[DFT-PBE] tetragonal ordered Si0.5Sn0.25Ge0.25(110) surface (P4/mmm), 5.4 Å thick film: mean nearest-neighbor separation = 2.593 Å, separation of the film's two opposite outermost atomic planes = 3.928 Å, closest atom–atom distance = 2.476 Å
[DFT-PBE] elemental antimony, (10-11) slab, thickness ≈ 11 Å, In substituted for the outermost Sb: mean nearest-neighbor separation = 2.863 Å, thickness excluding van der Waals radii = 8.380 Å, minimum distance d_min from a substitution site to any atom in the rest of the slab = 2.794 Å
[DFT-PBE] rhombohedral In2CTe(11-20) surface (R3m), 4.0 Å thick film: mean nearest-neighbor separation = 2.312 Å, separation of the film's two opposite outermost atomic planes = 2.680 Å, closest atom–atom distance = 2.128 Å
[DFT-PBE] orthorhombic Nb2Ta(001) surface (Fmmm), 7.0 Å thick film: mean nearest-neighbor separation = 2.810 Å, separation of the film's two opposite outermost atomic planes = 4.543 Å, closest atom–atom distance = 2.810 Å
[DFT-PBEsol] SnGeSe2, sheet: mean nearest-neighbor separation = 2.588 Å, thickness excluding van der Waals radii = 2.747 Å, cell length a = 5.881 Å, b-axis length = 5.902 Å, average distance from Ge to its 5 nearest neighbors = 2.863 Å, average distance from Sn to its 5 nearest neighbors = 2.904 Å
[DFT-PBEsol] rhombohedral GeSiCSn(11-20) surface (R3m), 5.6 Å thick film: mean nearest-neighbor separation = 2.053 Å, separation of the film's two opposite outermost atomic planes = 4.721 Å, closest atom–atom distance = 1.778 Å
[DFT-PBE] GeSiO4 (P21/c), (001) surface, 9.4 Å film: mean nearest-neighbor separation = 1.738 Å, separation of the film's two opposite outermost atomic planes = 8.884 Å, closest atom–atom distance = 1.641 Å
[DFT-PBEsol] orthorhombic TiGeO4(010) surface (Cmmm), 9.6 Å thick film: mean nearest-neighbor separation = 1.879 Å, separation of the film's two opposite outermost atomic planes = 8.918 Å, closest atom–atom distance = 1.811 Å
[DFT-PBEsol] orthorhombic CrTi2Zr2N5(010) surface (Immm), 4.4 Å thick film: mean nearest-neighbor separation = 2.090 Å, separation of the film's two opposite outermost atomic planes = 3.020 Å, closest atom–atom distance = 2.032 Å
[DFT-PBEsol] CdHgTe2 (P3m1), (11-20) surface, 9.2 Å film: mean nearest-neighbor separation = 2.761 Å, separation of the film's two opposite outermost atomic planes = 7.301 Å, closest atom–atom distance = 2.741 Å
[DFT-PBE] ruthenium metal(11-20) surface, 6.8 Å thick film: mean nearest-neighbor separation = 2.586 Å, separation of the film's two opposite outermost atomic planes = 5.214 Å, closest atom–atom distance = 2.578 Å
[DFT-PBEsol] orthorhombic sodium magnesium trifluoride(100) surface (Pnma), 5.5 Å thick film: mean nearest-neighbor separation = 1.989 Å, separation of the film's two opposite outermost atomic planes = 4.697 Å, closest atom–atom distance = 1.887 Å
[DFT-PBEsol] VGe2Sb (R3m), (11-20) surface, 5.4 Å film: mean nearest-neighbor separation = 2.507 Å, separation of the film's two opposite outermost atomic planes = 4.423 Å
[DFT-PBE] rhombohedral AlGaO3(0001) surface (R-3), 4.5 Å thick film: mean nearest-neighbor separation = 1.825 Å, separation of the film's two opposite outermost atomic planes = 2.797 Å, closest atom–atom distance = 1.803 Å
[DFT-PBE] GaAl2Sb3 (Imm2), (010) surface, 6.6 Å film: mean nearest-neighbor separation = 2.693 Å, separation of the film's two opposite outermost atomic planes = 4.933 Å, closest atom–atom distance = 2.682 Å
[DFT-PBE] rhombohedral Al4Co(10-11) surface (R-3m), 4.9 Å thick film: mean nearest-neighbor separation = 2.465 Å, separation of the film's two opposite outermost atomic planes = 3.797 Å, closest atom–atom distance = 2.360 Å
[DFT-PBE] HfTiC2 (Pmmn), (010) surface, 4.5 Å film: mean nearest-neighbor separation = 2.145 Å, separation of the film's two opposite outermost atomic planes = 2.236 Å, closest atom–atom distance = 2.073 Å
[DFT-PBEsol] hexagonal LaSr(11-20) surface (P-6m2), 9.6 Å thick film: mean nearest-neighbor separation = 3.592 Å, separation of the film's two opposite outermost atomic planes = 8.509 Å, closest atom–atom distance = 3.324 Å
[rev-vdW-DF2] α-germanium(II) sulfide, two-dimensional (2D) nanosheet, 4L: mean nearest-neighbor separation = 2.449 Å, thickness excluding van der Waals radii = 18.42 Å, mean layer spacing = 5.267 Å
[DFT-PBEsol] B2 ruthenium monoaluminide(110) surface (Pm-3m), 8.4 Å thick film: mean nearest-neighbor separation = 2.564 Å, separation of the film's two opposite outermost atomic planes = 6.276 Å, closest atom–atom distance = 2.560 Å
[DFT-PBEsol] Ta2S5 (Pmmn), (010) surface, 15.0 Å film: mean nearest-neighbor separation = 2.267 Å, separation of the film's two opposite outermost atomic planes = 13.15 Å, closest atom–atom distance = 2.165 Å
[DFT-PBE] orthorhombic Mo2Ti2CN(100) surface (Imm2), 8.4 Å thick film: mean nearest-neighbor separation = 2.020 Å, separation of the film's two opposite outermost atomic planes = 6.683 Å, closest atom–atom distance = 1.951 Å
[DFT-r2SCAN] orthorhombic RuTiO4(010) surface (Cmmm), 9.9 Å thick film: mean nearest-neighbor separation = 1.910 Å, separation of the film's two opposite outermost atomic planes = 9.129 Å, closest atom–atom distance = 1.803 Å
[DFT-PBE] tetragonal WSi2 (I4/mmm), (001) surface, 7.9 Å film: mean nearest-neighbor separation = 2.568 Å, separation of the film's two opposite outermost atomic planes = 6.412 Å, closest atom–atom distance = 2.567 Å
[DFT (LDA)] N-phase sodium niobium oxide(11-20) surface, 10.8 Å thick film: mean nearest-neighbor separation = 1.954 Å, separation of the film's two opposite outermost atomic planes = 10.08 Å, closest atom–atom distance = 1.781 Å
[DFT-PBEsol] molybdenum monocarbide, (10-10) slab, thickness ≈ 8 Å, P substituted for the outermost C: mean nearest-neighbor separation = 2.170 Å, thickness excluding van der Waals radii = 7.617 Å, minimum distance d_min from a substitution site to any atom in the rest of the slab = 2.478 Å
[DFT-PBE] tetragonal ordered InP0.6As0.4(100) surface (I-4m2), 6.4 Å thick film: mean nearest-neighbor separation = 2.598 Å, separation of the film's two opposite outermost atomic planes = 4.888 Å, closest atom–atom distance = 2.555 Å
[r²SCAN+D3(BJ)] Ga2TeSe (P63mc), sheet, 4 layers: mean nearest-neighbor separation = 2.496 Å, thickness excluding van der Waals radii = 29.52 Å, mean layer spacing = 8.227 Å
[DFT-PBE] InAlN2 (P3m1), (11-20) surface, 10.0 Å film: mean nearest-neighbor separation = 1.933 Å, separation of the film's two opposite outermost atomic planes = 8.768 Å, closest atom–atom distance = 1.820 Å
[DFT-PBEsol] monoclinic NbTa2C3(100) surface (C2/m), 13.3 Å thick film: mean nearest-neighbor separation = 2.161 Å, separation of the film's two opposite outermost atomic planes = 11.20 Å, closest atom–atom distance = 2.066 Å
[PBE+D3(BJ)] rhombohedral WSSe (R3m), two-dimensional (2D) nanosheet, 2L: mean nearest-neighbor separation = 2.454 Å, thickness excluding van der Waals radii = 9.524 Å, mean layer spacing = 6.262 Å
[DFT-PBEsol] monoclinic TaTiGe2Si2(100) surface (C2), 6.4 Å thick film: mean nearest-neighbor separation = 2.567 Å, separation of the film's two opposite outermost atomic planes = 4.699 Å, closest atom–atom distance = 2.500 Å